Calculated properties

crystal & symmetry & case & functional & remark & result & measured \\
\hline
LaYCu$_2$Sb$_4$ & #99 & neutral La vacancy (VLa), 32-atom supercell & DFT-PBEsol & - & density of states within about 0.4 eV of the Fermi level 0.359 states/eV per atom & - \\
ScVBr$_6$ & #162 & Ti replacing Sc ($\mathrm{Ti_{Sc}}$), on 1 of 6 sublattice sites & DFT-r2SCAN & doubtful: it includes the strain energy of another functional's geometry & substitution energy 1.38 eV & - \\
bcc iron & #229 & (110) face, 5.9 Å thin film & DFT-PBEsol & - & net magnetic moment 2.52 μB/atom & - \\
NaCl-type strontia & - & (110) face, 7.2 Å thin film & DFT-PBEsol & - & electron affinity 1.29 eV & SrO (Fm-3m): electron affinity 1 eV \\
CdHgZr$_2$S$_6$ & #155 & - & DFT (LDA) & doubtful: it includes the strain energy of another functional's geometry & energy of mixing from HgZrS3 and CdZrS3 in the R-3c structure 0.266 meV/atom & - \\
anhydrite (calcium sulphate) & - & (001) face, 7.0 Å thin film & DFT-PBEsol & - & electron affinity 1.67 eV & - \\
lautite (CuAsS) & - & - & PBE+D3(BJ) & - & computed band gap 0.00 eV & - \\
Sn$_3$Si$_5$ & #160 & - & WC & - & density of states within about 0.4 eV of the Fermi level 0.058 states/eV per atom & - \\
HfTiV2O8 & C222 & - & DFT-PBEsol & - & density 5.453 g/cm³; mean distance to the nearest neighbour 1.917 Å; lattice constant a 5.349 Å; lattice constant b 9.699 Å; lattice constant c 5.355 Å; mean distance from Ti to its 6 nearest neighbours 1.957 Å & - \\
FeCoB$_2$ & #31 & (100) face, 9.0 Å thin film & DFT-PBE & - & density of states within about 0.2 eV of the Fermi level 0.585 states/eV per atom; spin polarisation near the Fermi level -54.98 %; largest spin moment on one atom 2.022 μB & - \\
HfZrSe3Te & P3m1 & S substituting for Te, 1 in 4 & DFT (LDA) & - & density of states within about 0.4 eV of the Fermi level 0.172 states/eV per atom & - \\
NaPd3 & I4/mmm & - & DFT-PBEsol & - & density of states within about 0.2 eV of the Fermi level 1.151 states/eV per atom; mean Fermi velocity 2.151 10⁵ m/s & - \\
Mo$_2$SeTe$_3$ & #156 & neutral Te vacancy (VTe) (site 2 of 3), 24 atoms per supercell, pure elements as reference & vdW-DF-cx & doubtful: it includes the strain energy of another functional's geometry & formation energy 3.21 eV & - \\
ScVSi$_2$ & #31 & (100) face, 3.6 Å thin film & DFT-PBE & - & mean distance to the nearest neighbour 2.483 Å; distance between the film's outermost nuclei 2.207 Å; shortest distance between two atoms 2.402 Å & - \\
LiZn & - & (111) film, about 14 Å thick & DFT-PBEsol & - & work function 4.07 eV & - \\
SnGeSb$_2$Te$_5$ & #8 & (010) face, 12.2 Å thin film & DFT-PBE & - & ionization energy 4.39 eV & - \\
Ge$_3$Si$_3$N$_8$ & #166 & - & DFT-PBE & - & volume 9.4 Å³/atom & - \\
tetragonal hafnium dioxide & - & (100) face, 8.9 Å thin film & PBE0@PBE & - & computed smallest direct gap 5.685 eV & bulk HfO2 (phase not stated): smallest direct gap 5.9 eV \\
GaAlP$_2$ & #31 & (100) face, 7.7 Å thin film & rSCAN & - & electron affinity 3.87 eV & - \\
K2TaNbO6 & Amm2 & - & HSE06@PBE & - & computed widest gap near the Fermi level 3.688 eV; computed gap between filled and empty levels 3.688 eV & KTa0.5Nb0.5O3 (alloy): band gap 3.6 eV \\
CdZnSeTe & R3m & - & DFT-PBE & - & lattice constant a 4.379 Å; lattice constant c 21.41 Å & - \\
B2 AlRu & - & (110) face, 8.4 Å thin film & DFT-PBE & doubtful: it includes the strain energy of another functional's geometry & surface energy 2.16 J/m2 & - \\
In$_3$GaAlP$_5$ & #160 & (11$\bar{2}$0) face, 6.1 Å thin film & DFT-r2SCAN & - & electron affinity 4.67 eV & - \\
Ni (nickel) & - & (001) face, 5.3 Å thin film & MEAM (force field) & - & surface energy 1.94 J/m2 & Ni (Fm-3m): mean surface energy 1.82 J/m² \\
IrCoSi$_4$ & #166 & (11$\bar{2}$0) face, 5.8 Å thin film & DFT-PBE & - & work function 4.82 eV & - \\
fluorite-type AuGa$_2$ & - & (110) face, 8.8 Å thin film & PBE+D3 & - & work function 4.47 eV & - \\
NaNCO & #160 & - & DFT-PBE & - & computed smallest direct gap 4.813 eV & - \\
Zn$_5$S$_4$Se & #44 & (100) face, 3.8 Å thin film & DFT (LDA) & - & computed band gap 2.79 eV & - \\
TlBiSeTe & R3m & (11-20) surface, 4.4 Å film & DFT-PBE & - & surface energy 0.20 J/m2 & - \\
CdZn$_4$SSe$_4$ & #44 & (100) face, 6.1 Å thin film & PET-OMAD-S+D3(BJ) (machine-learned potential) & - & surface energy 0.69 J/m2 & - \\
B20 cobalt monosilicide & - & neutral Co vacancy (VCo), 32-atom simulation cell, Si-rich chemical potentials & DFT-r2SCAN & doubtful: it includes the strain energy of another functional's geometry & formation energy 0.32 eV & - \\
MoSSe & #164 & two-dimensional crystal, 3-layer & DFT (LDA) & - & computed smallest direct gap 1.592 eV & - \\